Simulation summary

At the r²SCAN + harmonic transition-state theory level, Nᵢ migration in V₂AlC [No. 194] (along [001], the slowest diffusion direction) (remark: not checked against measurements; one saddle of the network is mostly a move of host atoms, with an assumed prefactor; most of the impurity would be trapped at vacancies, so a measured diffusivity would be lower) shows a common logarithm of the diffusion constant in m² s⁻¹ at 100 °C of -58.0, a common logarithm of the diffusion constant in m² s⁻¹ at 400 °C of -34.5, a common logarithm of the diffusion constant in m² s⁻¹ at 800 °C of -23.7, a diffusion E_a (local Arrhenius slope, 400 °C) of 3.90 eV and a log₁₀[D₀/(m² s⁻¹)] at 400 °C of -5.3.
At the harmonic transition-state theory on rev-vdW-DF2 level, CH₃CH(CH₃)OH* → CH₃CH(CH₂)OH* + H* on Mo(110) precovered with 5.3 I/nm² (A = 1.12 nm²) (remark: this method missed its lab check on clean surfaces' barriers; the barrier may be too high, as the path starts above the reactants' lowest state; may be too fast, as any rise to the separated fragments isn't counted) shows a log10 of the forward rate coefficient in s⁻¹ at 200 °C of 1.6, a log10 of the forward rate coefficient in s⁻¹ at 300 °C of 3.4, a log10 of the forward rate coefficient in s⁻¹ at 400 °C of 4.7 and a decadic logarithm of the reactive sticking coefficient at 300 °C in the absence of blocking by the layer of -7.8.
At the r²SCAN-D4//ωB97X-D3(BJ) level, the gas-phase dissociative ionization e⁻ + RhCp(NCMe) → Rh(NCMe) + Cp⁺ + 2 e⁻ (NCMe: acetonitrile) (remark: not checked against measurements) shows a thermodynamic energy threshold E_thr at 0 K of 11.87 eV.
At the r²SCAN+rVV10 on rescaled rev-vdW-DF2 geometries level, Pd_Ti in C49-TiSi₂(021) (Si termination, site depth 4.2 Å) (lattice constants in the order a < c < b) (remark: the same calculation in rev-vdW-DF2 missed its lab check on pure metals; the real surface would probably be partly covered by its own adatoms) shows a formation energy of substitutional Pd on the Ti site (referenced to the elemental solids) of 2.81 eV and a segregation energy relative to the equivalent site 4.5 Å below the surface (negative if this site is favored) of 0.13 eV.
According to r2SCAN, vacancy-mediated Pt diffusion in RhAl [No. 221] (on the Rh sublattice, in a pair with one Rh vacancy) has a Bader charge of Pt in the lowest-energy configuration of -2.83 e, a local magnetic moment on Pt in the most stable configuration of 0 μB, a defect relaxation volume in the ground state of -2.0 Å^3, a nearest platinum-aluminum separation in the lowest-energy state of 2.59 angstrom and a nearest platinum-rhodium separation in the lowest-energy state of 2.97 angstrom.
According to PBEsol, wurtzite ZnS with Ca on 33.3% of the cation sites (stress-free, one quasi-random Zn32Ca16S48 cell, lowest unconstrained path found for polarization reversal in 48 formula units) (remark: not checked against measurements) has an activation barrier for ferroelectric switching of 29.9 meV per formula unit.
At the HSE06 on r²SCAN geometries level, an O atom (bonded to 4 In; 3.61 Å from the defect) at interstitial H (charge +1; as a hydroxyl; nearest metals In at 2.6 Å, In at 2.7 Å, In at 2.8 Å, In at 2.9 Å and In at 3.1 Å) in amorphous indium-zinc oxide (5:1 In:Zn) (remark: such values missed their lab check; a learned potential made the glass) shows a ¹⁷O quadrupole coupling constant (C_Q) of -2.35 MHz.
According to r²SCAN on HSE06 geometries, N substituting for O paired with Si substituting for La in A-type La₂O₃ (charge +1, spin 1/2, on the O site with 6 La at a mean 2.73 Å, about Cs symmetry, nucleus: Si with 4 O at 1.65 to 1.68 Å, part of the defect, 3.62 Å from the atom with the most spin) (remark: this charge is never the stable one) has a Voronoi atomic spin population ρ of -0.001 electrons.
According to HSE06, an O atom (bonded to 2 Hf at 1.89 to 2.06 Å with an angle of 132°; 3.4 Å from the defect's centre; 3.2 Å into the amorphous HfO2 from the SiO2/HfO2 interface nearest the channel's lower face) at interstitial H (charge -1; 3.7 Å into the amorphous HfO2 from the SiO2/HfO2 interface nearest the channel's lower face) in a stack of HfO₂/SiO₂/Si(110) (remark: one small model of the interface; includes a wider rearrangement of the stack) has a ground-state O partial charge from intrinsic atomic orbitals of -0.74 e.
According to optB88-vdW on rev-vdW-DF2 geometries, an ordered monolayer of the phosphonic acid C6H6F9O3P (R-PO(OH)2 → RPO3H* + ½ H2, R = 1H,1H,2H,2H-perfluorohexyl) on pristine Ag(111) (remark: this kind of calculation missed its lab check) has a SAM packing density with the lowest energy per adsorbate (2.32 vs 2.78 vs 3.47) of 3.47 molecules/nm².
At the RPBE-D3(0) on r²SCAN+rVV10 geometries level, one Se atom on free-standing monolayer h-BN with a four-atom hole (one N and its three neighbours) whose 6 rim atoms each carry one H (remark: r2SCAN+rVV10 missed the one such barrier measured; partly strain, at r2SCAN+rVV10's lattice constant) shows an E_TS for permeation (relative to the free atom) of 0.79 eV and an energy relative to an adatom on the pristine sheet, at the transition state for passing through of 1.20 eV.
According to r2SCAN, a V_N–H complex near the Al₂O₃/GaN(0001) interface (at a depth of 1.5 Å in GaN, measured from interface 1 between its Ga face (0001) and Al₂O₃) (remark: one site in one model; the defect moves or rebonds away from this site; includes a wider rearrangement of the stack; the passivant doesn't stay bonded at the defect; its depth differs with its charge; not checked against measurements) has an E_bind(H) referenced to H interstitial 5.1 Å deep in GaN, E_F at valence-band maximum of GaN, positive for binding of 0.27 eV and a binding energy of H (positive for bound) referenced to the H interstitial 5.1 Å deep in GaN, E_F at midgap of GaN of 0.75 eV.